Computed values

β-Si3N4(0001) with 6.0 NH2 and 6.0 NH per nm², after adding 2.7 HCl per nm², one impact of a neutral 25 eV Ar atom, perpendicular incidence, aimed 0.1 Å off the highest Si atom, path 1.66 Å from H (4.3 Å above the top) and 1.73 Å from N (3.3 Å above the top), substrate at 0 K by r2SCAN molecular dynamics (remark: not checked against measurements; a longer run might end differently; one trajectory, not a mean) -> number of the slab's bonds left broken 0.00
clean Pt(111) surface, one impact of a neutral 4 eV Xe atom, incidence angle 45° from the surface normal, impact parameters 0.89 and 1.11 Å to two top-layer Pt atoms, slab at 0 K by RPBE molecular dynamics (remark: not checked against measurements; one trajectory, not a mean) -> number of the slab's bonds left broken 0.00
clean Al(111) surface, one impact of a neutral 25 eV Ar atom, θi = 0° from the normal, aim point 0.1 Å off the topmost Al, impact parameter b = 0.10 Å (top Al) and 1.54 Å (Al, 2.5 Å deep), T_slab = 0 K by r2SCAN molecular dynamics (remark: not checked against measurements; one trajectory, not a mean) -> number of the slab's bonds left broken (between the atoms that remain, after relaxing) 19, number of new bonds in the slab (between the atoms that remain, after relaxing) 5
bare amorphous Al2O3, one impact of a neutral 50 eV Ar atom, incident along the normal, on a line that passes 0.79 Å from O 0.6 Å below the top and 0.88 Å from Al 1.2 Å below the top, slab at 0 K by r2SCAN molecular dynamics (remark: not checked against measurements; one trajectory, not a mean; a learned potential made the glass) -> number of the slab's bonds left broken (between the atoms that remain, after relaxing) 5, number of new bonds in the slab (between the atoms that remain, after relaxing) 7
F-modified Si(100) (13.5 F nm⁻² added to the bare p(2×2) buckled-dimer reconstruction), one impact of a neutral 25 eV He atom, incident at 0° to the surface normal, trajectory 0.72 Å from F (height 1.0 Å above the top) and 1.81 Å from Si (depth 0.2 Å below the top), 0 K slab by r2SCAN molecular dynamics (remark: not checked against measurements; one trajectory, not a mean) -> number of the slab's bonds left broken (between the atoms that remain, after relaxing) 0.00, number of new bonds in the slab (between the atoms that remain, after relaxing) 0.00
bare MgO(100), one impact of a neutral 15 eV Ar atom, incident along the normal, aimed at a point 0.1 Å from the highest Mg atom, on a line that passes 0.10 Å from Mg at the top and 0.09 Å from O 2.1 Å below the top, slab at 0 K by r2SCAN molecular dynamics (remark: not checked against measurements; one trajectory, not a mean) -> number of the slab's bonds left broken 0.00
MoS2 monolayer, one impact of a neutral 25 eV F atom, normal incidence, impact line 1.44 Å from one top S atom and 1.89 Å from another top S atom, slab at 0 K by r2SCAN molecular dynamics (remark: not checked against measurements; one trajectory, not a mean) -> number of the slab's bonds left broken 0.00
WS2 monolayer, one impact of a neutral 5 eV Cl atom, normal incidence, impact parameter 0.49 Å to a topmost S and 1.42 Å to W at 1.6 Å below the top, T = 0 K by RPBE molecular dynamics (remark: not checked against measurements; one trajectory, not a mean) -> number of the slab's bonds left broken 0.00